First-principles data

When Fe3O5 (space group Amm2) (+1.5% shear strain between [010] and [100]) is calculated with DFT-PBE, the spin polarization near E_F is -37.21 %, the largest local magnetic moment (spin contribution) is 3.461 Bohr magnetons, the E(ε) − E(0) is 0.486 meV atom⁻¹ and the shear stress is 0.958 GPa.